Calculated properties

## amorphous SiO2 surface bearing 4.1 OH groups per nm², reaction [C6H6O3P]* + Ru(tmm)(CO)3 → [C6H6O3P]Ru(tmm)(CO)2* + CO (Ru(tmm)(CO)3 = tricarbonyl(trimethylenemethane)ruthenium) at a full inhibitor layer of phenylphosphonic acid (bound by PhPO3H2 + OH* → PC6H6O3* + H2O; 3.4 per nm²), less one molecule per cell,, 1.45 nm² supercell, gas pressure 10 Pa
transition-state theory on rev-vdW-DF2//r²SCAN+rVV10 results
remark: not checked against measurements; an unconfirmed saddle; one patch of a glass that a learned potential made; the slab has a lower form; with estimated vibrations
lg(r_net / s⁻¹) per site, competing pathways excluded, T = 150 °C: -13.4
lg(r_net / s⁻¹) per site, competing pathways excluded, T = 250 °C: -10.9
lg(r_net / s⁻¹) per site, competing pathways excluded, T = 350 °C: -9.2

## NH-terminated TiN(111) (a full NH monolayer on the sites of the next N layer), reaction N-H* + MoOCl4 → N-MoCl4(OH)*, 0.93 nm² supercell, gas pressure 10 Pa
transition-state theory on r²SCAN+rVV10 results
remark: this method missed its lab check on sticking probabilities; crowded by its periodic images; the adsorbed molecule is an ion; the product can fall back, so it assumes a further step that takes 1 s
lg(r_net / s⁻¹) per site, competing pathways excluded, T = 150 °C: -15.0
lg(r_net / s⁻¹) per site, competing pathways excluded, T = 250 °C: -12.2
lg(r_net / s⁻¹) per site, competing pathways excluded, T = 350 °C: -10.4
lg(r_net / s⁻¹) per site, competing pathways excluded, T = 450 °C: -9.0

## amorphous HfO2 surface bearing 6.7 OH groups per nm², reaction O-H* + Y(MeCp)3 → O-Y(MeCp)2* + MeCpH (Y(MeCp)3 = tris(methylcyclopentadienyl)yttrium) at a full inhibitor layer of butanethiol (bound by BuSH + OH* → C4H9S* + H2O; 3.3 per nm²), less one molecule per cell,, 1.19 nm² supercell, gas pressure 10 Pa
transition-state theory on r²SCAN+rVV10 results
remark: not checked against measurements; an unconfirmed saddle; one patch of a glass that a learned potential made; the separated products may be too high; with estimated vibrations
lg(r_net / s⁻¹) per site, competing pathways excluded, T = 150 °C: 3.0
lg(r_net / s⁻¹) per site, competing pathways excluded, T = 250 °C: 3.0
lg(r_net / s⁻¹) per site, competing pathways excluded, T = 350 °C: 2.2